Simulation summary

Calculations on orthorhombic ZrCa$_2$Se$_4$ [Pbam, #55] with r²SCAN+rVV10 yield a heat capacity per unit mass at constant volume and 298 K of 0.342 J/g·K.
Calculations on monoclinic V$_5$Se$_4$ [C2/m, #12] (at 600 kelvin) with r²SCAN (remark: metallic, and in good metals electrons carry most of the heat; the lattice part leaves out scattering by electrons, so may be too high) yield a κ$_L$ of 3.7 W/m·K, a k$_L$ (no isotope scattering) of 3.7 W/m·K, a phonon thermal conductivity for a grain size of 100 nm of 2.8 W/m·K, a lattice thermal diffusivity of 1.7 mm²/s, an isochoric volumetric heat capacity of 2.21 MJ/(m³ K) and a heat-capacity-weighted mean anharmonic linewidth relative to frequency (%) of 1.5.
Calculations on CaBi2PdO6 [R3] with r²SCAN yield a ⟨ħω_LO⟩ of 40 meV.
With r²SCAN+U, we obtain for Zn2CoTeO6 [C2/c] (at 600 K) a κ$_L$ of 5.2 W/m·K, a k$_L$ (no isotope scattering) of 5.2 W/m·K, a phonon thermal conductivity for a grain size of 100 nm of 3.4 W/m·K, a lattice thermal diffusivity of 1.6 mm²/s, an isochoric volumetric heat capacity of 3.33 MJ/(m³ K) and a heat-capacity-weighted mean anharmonic linewidth relative to frequency (%) of 3.9.
With r²SCAN, we obtain for Be2SnGeAs4 [I-4] an upper limit of the phonon spectrum of 546 1/cm, a maximum ω$_{LO}$(Γ) of 546 1/cm, an average phonon frequency ⟨ω⟩ of 249 1/cm, a Debye characteristic temperature from the first moment of the phonon spectrum of 477 K, a widest phononic band gap of 186 1/cm and a zero-point energy (ZPE) of 46.3 meV atom⁻¹.
Calculations on orthorhombic TcP$_3$ [Pnma, #62] with HSE06 + SOC yield an intrinsic Seebeck coefficient along the a axis at 600 K of -201 μV/K, an intrinsic Seebeck coefficient along the a axis at 900 K of -93 μV/K, a Seebeck coefficient S$_b$ of the undoped material at 600 K of -8 μV/K, a Seebeck coefficient S$_b$ of the undoped material at 900 K of -92 μV/K, an undoped c-axis Seebeck coefficient at 600 K of -103 μV/K and an undoped c-axis Seebeck coefficient at 900 K of -52 μV/K.
With r²SCAN + SOC, we obtain for electron transport in monoclinic InZnAgTe$_3$ [Cm, #8] (remark: The undoped crystal's own electrons and holes change the coefficient by 10 μV/K or more up to 10¹⁸ per cm³ at 900 K, and the second set's often at heavier doping and lower temperature too. Those values hang on the gap, and on giving electrons and holes the same relaxation time. r2SCAN usually makes a gap too narrow. HSE06 gives these bands a gap of 0.87 eV) an absolute Seebeck coefficient S(T = 300 K) at doping level N = 1e+18 cm⁻³ of -180 μV/K, an absolute Seebeck coefficient S(T = 300 K) at doping level N = 1e+19 cm⁻³ of -60 μV/K and an absolute Seebeck coefficient S(T = 300 K) at doping level N = 1e+20 cm⁻³ of -52 μV/K.
Calculations on orthorhombic MnF$_5$ [Pnma, #62] with r²SCAN+U+rVV10 (remark: has imaginary modes; without LO-TO splitting) yield a highest phonon wavenumber at q = 0 (without LO–TO splitting) of 773 1/cm.
Calculations on positive charge carriers (holes) in tetragonal Ba$_3$BN$_3$ [P4/mmm, #123] with HSE06 + SOC yield an absolute Seebeck coefficient S(T = 600 K) at doping level N = 1e+18 cm⁻³ of 661 μV/K, an absolute Seebeck coefficient S(T = 600 K) at doping level N = 1e+19 cm⁻³ of 464 μV/K, an absolute Seebeck coefficient S(T = 600 K) at doping level N = 1e+20 cm⁻³ of 280 μV/K and an absolute Seebeck coefficient S(T = 600 K) at doping level N = 1e+21 cm⁻³ of 145 μV/K.
With r²SCAN + SOC, we obtain for electron transport in orthorhombic CuNa$_2$P [Cmcm, #63] (remark: The undoped crystal's own electrons and holes change the coefficient by 10 μV/K or more up to 10¹⁸ per cm³ at 900 K, and the second set's often at heavier doping and lower temperature too. Those values hang on the gap, and on giving electrons and holes the same relaxation time. r2SCAN usually makes a gap too narrow. HSE06 gives these bands a gap of 1.31 eV) an absolute Seebeck coefficient S(T = 600 K) at doping level N = 1e+18 cm⁻³ of -505 μV/K, an absolute Seebeck coefficient S(T = 600 K) at doping level N = 1e+19 cm⁻³ of -311 μV/K, an absolute Seebeck coefficient S(T = 600 K) at doping level N = 1e+20 cm⁻³ of -153 μV/K and an absolute Seebeck coefficient S(T = 600 K) at doping level N = 1e+21 cm⁻³ of -66 μV/K.
With r²SCAN and HSE06, we obtain for orthorhombic Cu$_2$Y$_2$O$_5$ [Pna2$_1$, #33] a vibrational frequency with the highest IR intensity of 415 1/cm, an IR intensity of the most intense mode of 1305 km/mol, a sum of IR intensities of 6012 km/mol and a highest polar longitudinal optical phonon frequency of 647 1/cm.
With r²SCAN and HSE06, we obtain for orthorhombic CuGa$_2$O$_{10}$Se$_3$ [Pmna, #53] a vibrational frequency with the highest IR intensity of 677 1/cm, an IR intensity of the most intense mode of 1565 km/mol, a sum of IR intensities of 9592 km/mol and a highest polar longitudinal optical phonon frequency of 887 1/cm.